DFT results

formula & case & theory & remark & result \\
\hline
wurtzite-type CoO(0001) surface with a bridging OH coverage of 5.7 nm⁻² (model of the native oxide of Co) & reaction HfCl4 → HfCl3* + Cl* at a full inhibitor layer of acetic acid (bound by AcOH + OH* → C2H3O2* + H2O; 5.7 per nm²), 1.40 nm² cell & rev-vdW-DF2//r²SCAN+rVV10 & not checked against measurements; an unconfirmed saddle; this method nearly closes the oxide's gap & apparent activation energy relative to the separated reactants 1.18 eV; energy barrier with respect to the adsorbed state 1.46 eV; change in transition-state energy due to the inhibitor (inhibited − uninhibited, most favorable site on each) 3.52 eV \\
amorphous SiO2 with 4.1 OH per nm² & reaction O-[C8H11O2Si]* + HfCl4 → O-HfCl3* + [C8H11O2Si]Cl at a full inhibitor layer of trimethoxy(phenyl)silane (bound by SiPh(OMe)3 + H* → SiC8H11O2* + CH4O; 2.1 per nm²), less one molecule per cell,, 1.45 nm² cell & r²SCAN+rVV10 & not checked against measurements; one patch of a glass that a learned potential made; the reference layer relaxed to a lower form; the slab has a lower form & apparent activation energy relative to the separated reactants 0.99 eV; energy barrier with respect to the adsorbed state 2.34 eV; E(adsorbed products) − E(separated reactants) 0.08 eV; net reaction energy with reactants and products at infinite separation 1.17 eV \\
a-Al2O3 slab with 7.2 surface OH per nm² & reaction O-H* + MoF6 → O-MoF5* + HF at a full inhibitor layer of bis(dimethylamino)dimethylsilane (bound by SiMe2(NMe2)2 + H* → SiC4H12N* + C2H7N; 1.8 per nm²), 1.11 nm² cell & HSE06-D3(BJ)//r²SCAN+rVV10 & not checked against measurements; its electronic state is in doubt; one patch of a glass that a learned potential made; the slab has a lower form; the top may be a constrained point on the way into the layer & apparent activation energy relative to the separated reactants 0.10 eV; change in transition-state energy due to the inhibitor (inhibited − uninhibited, most favorable site on each) 1.36 eV \\
β-Si3N4(0001) with mixed OH/NH termination (6.0 and 6.0 groups per nm², respectively) & reaction O-[C3H9Si]* + MoCl5 → O-MoCl4* + [C3H9Si]Cl at a full inhibitor layer of (dimethylamino)trimethylsilane (bound by SiMe3(NMe2) + H* → SiC3H9* + C2H7N; 2.0 per nm²), less one molecule per cell,, 1.50 nm² cell & optB88-vdW//r²SCAN+rVV10 & not checked against measurements; an unconfirmed saddle; the slab has a lower form & apparent activation energy relative to the separated reactants 1.64 eV; energy barrier with respect to the adsorbed state 3.10 eV \\